formula	system	method	remark	binding energy (positive if bound) relative to interstitial H 5.3 Å into the amorphous SiO2 (Fermi level at the VBM of Si) [eV]	binding energy (positive if bound) relative to interstitial H 5.3 Å into the amorphous SiO2 (Fermi level at mid-gap of Si) [eV]	binding energy (positive if bound) relative to interstitial H 5.3 Å into the amorphous SiO2 (Fermi level at the CBM of Si) [eV]
an O dangling bond (backed by one Si) with added H near the interface of SiO2 on Si(111)	4.2 Å into the amorphous SiO2 from interface 1	HSE06 hybrid DFT	one site in one model; the defect moves or rebonds away from this site; a lower structure may be missing; this method missed its lab check	1.13	2.26	3.37